Computed values

formula, system, functional, remark, result
the gas-phase dissociative electron attachment e⁻ + PH2(NEt2) → PH(NEt2)⁻ + H, -, B2GP-PLYP-D3(BJ)//ωB97X-D3(BJ), not checked against measurements, 0 K thermochemical limit for the reaction 2.35 eV
"Cr-alloyed Mo(110), with a top-layer Cr fraction of 0.25", -, r²SCAN+rVV10, the added element's arrangement is assumed, electron work function 4.68 eV
transition state of the gas-phase oxidative addition WCp2 + H2O → WHCp2(OH), on the singlet potential energy surface, ωB97X-D3(BJ), -, distance between the O and H atoms of the bond being broken 1.25 Å; O-H Mayer bond order (breaking bond) 0.44; length of the forming W–O bond 2.23 Å; Mayer bond order (MBO) of the W–O bond being formed 0.46; length of the forming W–H bond 1.82 Å; Mayer bond order (MBO) of the W–H bond being formed 0.45
"amorphous Si28B6P4O75 (BPSG, 3 B : 2 P : 14 Si)", "reaction B-O + H2 → B-H + H-O of one molecule with one B-O bond, single representative site, bond length 1.35 Å, bond angle 142° at the leaving O, nearest neighbors 3 O for the attacked B and 1 B and 1 Si for the leaving O", r²SCAN+rVV10, the glass is a bond-switching model, "calculated Γ-point band gap of the cell before the molecule is introduced 5.78 eV; calculated Γ-point electronic gap of the cell in the initial state (molecule in place, not yet reacted) 5.83 eV; calculated Eg(Γ) at the transition state 5.73 eV; calculated Eg (supercell, Γ, product state) 5.73 eV"